Sb2TeSe2 (R3m), temperature: 600, bands: hse06, doping: 19 by Boltzmann transport with scattering in proportion to the density of states (r2SCAN's bands fitted to HSE06's, with spin-orbit coupling) → Seebeck coefficient with 10¹⁹ electrons per cm³ at 600 K, with scattering in proportion to the density of states -138 μV/K, Seebeck coefficient with 10¹⁹ holes per cm³ at 600 K, with scattering in proportion to the density of states 169 μV/K
BiInSe3 (R3m), temperature: 600, bands: hse06, doping: 19 by Boltzmann transport with scattering in proportion to the density of states (r2SCAN's bands fitted to HSE06's, with spin-orbit coupling) → Seebeck coefficient with 10¹⁹ electrons per cm³ at 600 K, with scattering in proportion to the density of states -169 μV/K, Seebeck coefficient with 10¹⁹ holes per cm³ at 600 K, with scattering in proportion to the density of states 236 μV/K